According to rev-vdW-DF2, one P atom filling a single Si vacancy 0.7 Å beneath the Si/Ti-terminated (210) facet of TiSi (a > c > b) has a P height above the topmost atoms of the clean surface of -0.70 Å, a P displacement from the ideal lattice site of 0.04 Å, a nearest P–Si separation of 2.40 Å, a nearest P–Ti separation of 2.47 Å, a Bader charge on P of -1.45 e and a maximum atomic displacement d_max in the host of 0.07 Å.
At the rev-vdW-DF2 level, the transition state for P diffusion into Pd(111) (1.7 P/nm², most stable subsurface site at depth ≤ 2.15 Å ↔ most stable site at depth 2.15–4.3 Å) shows a P height above the topmost atoms of the clean surface of -2.13 Å, a nearest P–Pd separation of 2.02 Å and a Bader charge on P of 1.02 e.
According to rev-vdW-DF2, the transition state for diffusion of P into the Si-terminated PtSi(011) surface (axes b < a < c, 1.3 P atoms/nm², between its most stable site on the surface and that up to 2.37 Å deep) (remark: the saddle leads to a state with a displaced host atom) has a P height above the topmost atoms of the clean surface of -1.92 Å, a nearest P–Si separation of 2.24 Å, a nearest P–Pt separation of 2.28 Å and a Bader charge on P of -0.69 e.